- α-quartz SiO2 (P3221), interstitial Ir, charge 0, spin 1/2, about C1 symmetry, nucleus: O with 2 Si at 1.61 to 1.62 Å, 3.37 Å from the atom with the most spin: HSE06 principal ¹⁷O hyperfine value (smallest in size) -1.56 MHz, principal ¹⁷O hyperfine value (middle in size) -1.59 MHz, principal ¹⁷O hyperfine value (largest in size) -5.32 MHz, core-polarization part of the isotropic ¹⁷O hyperfine coupling 0.76 MHz
- Si-Si bond scission by HF2⁻(aq) in Si(OSiH3)(SiH3)2-SiH3 (a molecular model of Si under native oxide), extra explicit waters: 3, etchant: 1 M, mechanism: associative: r²SCAN-D4/SMD//B3LYP-D4 (remark: this method missed its lab check) Gibbs energy of the reactant complex relative to the separated reactants (25 °C) 30.3 kJ/mol, Gibbs energy of the first transition state relative to the separated reactants (Si-F forms and 2 H transfers, 25 °C) 47.6 kJ/mol, Gibbs energy of the first intermediate relative to the separated reactants (adduct, 25 °C) 47.9 kJ/mol, Gibbs energy of the second intermediate relative to the separated reactants (with the bond broken and a new group on the center, 25 °C) 79.5 kJ/mol, Gibbs energy of the product complex relative to the separated reactants (25 °C) -74.3 kJ/mol
- InGaZnO4 (amorphous), reaction Zn-O + CH3OH → Zn-OCH3 + H-O of one molecule with one Zn-O bond, at one 1.99 Å bond picked for a low product, with the attacked Zn bonded to 5 O, and the leaving O to 1 Ga, 2 Zn and 1 In at angles of 88°, 104° and 137° to the bond: r²SCAN+rVV10 (remark: this method missed its lab check on reaction energies; a learned potential made the glass; other bonds change too; the search is unsure in glasses with a metal; the molecule splits at another bond first; the attacked bond doesn't fully break) free energy of reaction (each gas at 1 bar, 25 °C) 0.73 eV, free energy of reaction (each gas at 1 bar, 400 °C) 1.48 eV, free energy of reaction (each gas at 1 bar, 900 °C) 2.45 eV
- bilayer of boron phosphide on MoSSe (S-Mo-Se from the bottom) sliding from AbA Ba to AbA Cb stacking, stacking listed bottom to top, anions in uppercase, layers strained to a common in-plane lattice constant: optB86b-vdW (remark: not checked against measurements) lattice constant 3.218 Å, change in the electrostatic potential step (vacuum above minus below) 86.3 mV, switchable 2D polarization (half the magnitude of the change in the vertical dipole per area) 0.382 pC/m
- gas-phase reaction AlH(CH3)(OH) + H2O → AlH(OH)2 + CH4: ωB97M-V//ωB97X-D3(BJ) Eckart tunneling factor at the highest transition state (100 °C) 1, Eckart tunneling factor at the highest transition state (200 °C) 1, Eckart tunneling factor at the highest transition state (300 °C) 1, Eckart tunneling factor at the highest transition state (400 °C) 1
- ZrF4 (bulk) (C2/c), etch reaction ZrF4(s) + DME(g) → ZrF4(DME)(g) (DME = 1,2-dimethoxyethane): RPBE//r²SCAN+rVV10 (remark: only r2SCAN+rVV10 has a lab check's verdict) overall reaction energy per atom removed -0.07 eV
- NiSi (Pnma, No. 62), Be hopping between interstitial positions, lattice parameters b < a < c: optB86b-vdW on r²SCAN geometries (remark: not checked against measurements) migration barrier (along [010]) 1.59 eV, migration barrier (within the (100) plane) 1.78 eV, migration barrier (in all three dimensions) 1.78 eV, solution energy at the highest saddle (against bulk Be) 2.62 eV
- INT3 species formed when water cleaves the Si-O bond of the SiO2 cluster model Si(OH)2F-OSiH3 in aqueous solution, 4 further explicit waters, in pure water, associative path; at this point: adduct: ωB97M-V/SMD//B3LYP-D4 Si-O Wiberg bond order (bond to the leaving group) 0.40, intrinsic atomic orbital charge on the central Si 1.92 e, intrinsic atomic orbital charge on the leaving O -0.88 e
- bare amorphous Al2O3 substrate, surface O atom (bonded to 3 Al; 3.2 Å below the adsorbate-free surface's top heavy atom) beside reacted MeOH (split into CH3O (on Al) and H (on O)), surface coverage 0.90 nm⁻²: PBEsol ΔSCF on r²SCAN+rVV10 geometries (remark: one small patch, and a learned potential made the glass; other products may be lower) core-level O 1s binding energy (from the vacuum level of the adsorbate-free surface, calibrated to one measured line) 537.07 eV, core-level O 1s binding-energy shift (relative to the substrate's own line) 0.18 eV
- a-HfOF2, top Hf atom (originally bonded to 6 F) carrying 4 H (the surface has 4 F fewer), 1.39 nm^2 surface supercell: r²SCAN+rVV10 (remark: one site of one small amorphous model) Bader charge of the Hf atom 2.47 e, total Bader charge of the ligands -2.20 e, outward displacement of the Hf atom -0.20 Å, length of the Hf atom's shortest bond to the surface 2.16 Å, number of the Hf atom's remaining bonds to the surface 2
- decomposition of surface-bound CH3CHCH2 to surface-bound CH2CHCH2 and hydrogen adatom on Pt(111): rev-vdW-DF2 (remark: not checked against measurements) reaction energy (each species adsorbed separately) -0.16 eV
- Al(CH3CH(CH2)CH3)3 adsorbed on Al/Ni-terminated NiAl(110) precovered with 1.2 iPr-amd per nm², 1.64 nm² cell, iPr-amd: N,N'-diisopropylacetamidinate: rev-vdW-DF2 (remark: it may split as it lands) longest Al-C bond length within the adsorbate 2.00 Å, longest C-C bond length within the adsorbate 1.54 Å
- α-AlF3(01-12) at its sixfold site, reaction AlI* + F* + HI(g) → AlI2* + HF(g) at a top Al atom (originally bonded to 6 F), 1.92 nm² cell: rev-vdW-DF2//r²SCAN+rVV10 (remark: not checked against measurements; a state may be metastable) reaction energy of the ligand's uptake 1.08 eV
- reaction Rh(EtCp)(cod)* + O* → Rh(cyclo[C(CHCH3)CHCHCHCH])(cod)* + OH* on Rh(100), cod: 1,5-cyclooctadiene: harmonic transition-state theory on optB88-vdW//rev-vdW-DF2 (remark: the same calculation in rev-vdW-DF2 missed its lab check on barriers; an adsorbate's ring lies on the surface, and has nearly left its metal) log10 of the backward rate constant in s⁻¹ (300 °C, per site at unit coverages) -10.8
- interstitial O near the interface of amorphous SiO2 on amorphous InGaZnO4, 5.1 Å into the amorphous InGaZnO4 from interface 1, bonded to 1 O at charge +2, bonded to 1 Ga + 1 In + 1 Zn at charge 0: HSE06 (remark: one site in one model; its depth differs with its charge) net spin moment (charge state +1) 1 μB, length of the O atom's shortest bond, to O (charge state +1) 1.289 Å, intrinsic atomic orbital (IAO) charge of the O atom (charge state +1) -0.24 e, largest Hirshfeld spin of one atom, on O (charge state +1) 0.48 μB
- distorted cubic TaN(100) without adsorbates, surface Ta atom (bonded to 5 N, and to N of the adsorbate; 0.7 Å below the adsorbate-free surface's top heavy atom) beside intact adsorbed trisilylamine, surface coverage 0.65 nm⁻²: r²SCAN ΔSCF on r²SCAN+rVV10 geometries (remark: its lab check passed, but had no case like this; the thin slab distorts; the surface is metastable, as it has a lower form; the slab is probably too thin, so it may be 0.4 eV off; at best metastable, as a reacted form is lower; a bond of the surface opens) core-level Ta 4f7/2 binding-energy shift (relative to the substrate's own line) -0.25 eV, initial-state part of the Ta 4f7/2 shift (relative to the substrate's own line) -0.40 eV, final-state (screening) part of the Ta 4f7/2 shift (relative to the substrate's own line) 0.15 eV